Simulation summary

## B20 CoSi (P213), -1% uniaxial strain along [001]
GFN1-xTB (tight binding) results
strain energy Es: 0.890 meV/atom
σ_uniaxial (tensile > 0): -2.528 GPa

## CeYCo6B4 (No. 191), (0001) in-plane biaxial strain of +1.5%
PET-OMat-S (machine-learned potential) results
strain energy Es: 4.122 meV/atom
mean in-plane stress (negative in compression): 3.907 GPa

## Pb2CdSeTe2 (I4mm), +2% biaxial strain in the (001) plane
DFT-PBE results
strain energy Es: 6.894 meV/atom
mean in-plane stress (negative in compression): 1.725 GPa

## ordered WSe1.5Te0.5 (No. 156), under uniaxial strain of +2.4% in the [1-100] direction, other dimensions fixed
rev-vdW-DF2 results
strain energy Es: 6.398 meV/atom
σ_uniaxial (tensile > 0): 3.902 GPa

## 3C-silicon carbide (No. 216), uniaxial strain ∥ [110]: +3%
DFT (r2SCAN) results
strain energy Es: 12.71 meV/atom
σ_uniaxial (tensile > 0): 13.44 GPa

## ordered CdS0.5Te0.5 (No. 8), +3% biaxial strain parallel to (010), zero out-of-plane strain
Stillinger-Weber (force field) results
strain energy Es: 18.88 meV/atom
mean in-plane stress (negative in compression): 3.293 GPa

## RuCo4Si10 (No. 166), uniaxial strain ∥ [0001]: +1.5%
PET-OMat-S (machine-learned potential) results
strain energy Es: 1.409 meV/atom
σ_uniaxial (tensile > 0): 2.182 GPa

## Ba3ZrTi2O9 (No. 123), (001) in-plane biaxial strain of -1%
DFT-PBEsol results
strain energy Es: 3.279 meV/atom
mean in-plane stress (negative in compression): -3.742 GPa

## W2Re (Fmmm), -1% biaxial strain in the (001) plane
EAM (force field) results
strain energy Es: 11.85 meV/atom
mean in-plane stress (negative in compression): -14.11 GPa

## antiperovskite Sc3InN (No. 221), (001) in-plane biaxial strain of -1%
PET-OMat-S (machine-learned potential) results
strain energy Es: 2.726 meV/atom
mean in-plane stress (negative in compression): -2.480 GPa

## PbTiCSe (No. 160), (0001) in-plane biaxial strain of +1.5%
rev-vdW-DF2 results
strain energy Es: 2.300 meV/atom
mean in-plane stress (negative in compression): 1.026 GPa

## 2H-copper indium oxide (No. 194), uniaxial strain ∥ [0001]: +3%
DFT-PBE results
strain energy Es: 8.710 meV/atom
σ_uniaxial (tensile > 0): 6.551 GPa

## BiRuO3 (No. 161), (0001) in-plane biaxial strain of +1%
MACE-MPA-0 (machine-learned potential) results
strain energy Es: 1.703 meV/atom
mean in-plane stress (negative in compression): 2.141 GPa

## alpha-Sn (Fd-3m), +3% uniaxial strain along [111]
PET-MAD-S 1.6 (machine-learned potential) results
strain energy Es: 6.158 meV/atom
σ_uniaxial (tensile > 0): 1.825 GPa

## Mg2InVO6 (Cc), +1% biaxial strain in the (001) plane
DFT-PBE results
strain energy Es: 0.997 meV/atom
mean in-plane stress (negative in compression): 1.451 GPa

## Nb2TiVS8 (No. 8), +3% biaxial strain parallel to (001), zero out-of-plane strain
PET-OMat-S (machine-learned potential) results
strain energy Es: 16.73 meV/atom
mean in-plane stress (negative in compression): 3.698 GPa

## WMoS4, sheet, +1.5% uniaxial strain in its plane, at right angles to a shortest lattice vector
DFT-PBE results
strain energy Es: 2.658 meV/atom
σ2D (uniaxial, tensile positive): 1.898 N/m

## Sr2ZnWO6 (P21/c), +2% biaxial strain in the (001) plane
DFT (LDA) results
remark: doubtful
strain energy Es: 5.852 meV/atom

## In2GaAs3 (No. 119), +3% biaxial strain parallel to (001), zero out-of-plane strain
PBE+D3 results
strain energy Es: 17.76 meV/atom
mean in-plane stress (negative in compression): 3.195 GPa

## ordered ZrTa0.5Nb0.5N2 (No. 187), +1.5% biaxial strain parallel to (11-20), zero out-of-plane strain
PET-OMat-S (machine-learned potential) results
strain energy Es: 10.13 meV/atom
mean in-plane stress (negative in compression): 9.075 GPa

## Hf2NbTiO8 (No. 111), under uniaxial strain of +1.6% in the [001] direction, other dimensions fixed
MACE-MPA-0 (machine-learned potential) results
strain energy Es: 3.686 meV/atom
σ_uniaxial (tensile > 0): 6.712 GPa

## SrLuAl4Ge4 (No. 10), (001) in-plane biaxial strain of +1.6%
PET-MAD-S 1.6 (machine-learned potential) results
strain energy Es: 4.325 meV/atom
mean in-plane stress (negative in compression): 1.973 GPa

## ordered Sn0.25Ge0.75 (No. 160), (11-20) in-plane biaxial strain of +1%
GFN1-xTB (tight binding) results
strain energy Es: 1.857 meV/atom
mean in-plane stress (negative in compression): 1.071 GPa

## ordered Cd0.25Hg0.75S0.25Te0.75 (No. 25), uniaxial strain ∥ [100]: +0.75%
PET-OMAD-S (machine-learned potential) results
strain energy Es: 0.197 meV/atom
σ_uniaxial (tensile > 0): 0.264 GPa

## MoReS4 (No. 6), (001) in-plane biaxial strain of +2%
PBE+D3(BJ) results
strain energy Es: 7.280 meV/atom
mean in-plane stress (negative in compression): 3.216 GPa

## Al3AsSb2 (No. 115), uniaxial strain ∥ [001]: +0.75%
PET-OMat-S (machine-learned potential) results
strain energy Es: 0.272 meV/atom
σ_uniaxial (tensile > 0): 0.427 GPa

## SnC2O6 (No. 5), [001]–[010] shear strain: +1.5%
CHGNet 0.3.0 (machine-learned potential) results
strain energy Es: 0.265 meV/atom
shear stress σs: 0.522 GPa

## chalcopyrite copper indium telluride, (100) in-plane biaxial strain of -0.75%
SevenNet-l3i5 (machine-learned potential) results
strain energy Es: 0.520 meV/atom
mean in-plane stress (negative in compression): -0.358 GPa

## ScNbC2 (No. 166), +1% biaxial strain parallel to (0001), zero out-of-plane strain
MACE-MPA-0 (machine-learned potential) results
strain energy Es: 3.584 meV/atom
mean in-plane stress (negative in compression): 4.720 GPa

## ordered GaP0.75As0.25 (No. 38), uniaxial strain ∥ [100]: +1.5%
DFT (LDA) results
strain energy Es: 1.808 meV/atom
σ_uniaxial (tensile > 0): 1.996 GPa

## ordered W0.5Mo0.5S0.5Se1.5 (No. 156), (0001) in-plane biaxial strain of +1%
CHGNet 0.3.0+D3(BJ) (machine-learned potential) results
strain energy Es: 2.520 meV/atom
mean in-plane stress (negative in compression): 2.249 GPa

## TiMoN2 (No. 174), (0001) in-plane biaxial strain of +3%
PET-OMat-S (machine-learned potential) results
strain energy Es: 31.48 meV/atom
mean in-plane stress (negative in compression): 15.23 GPa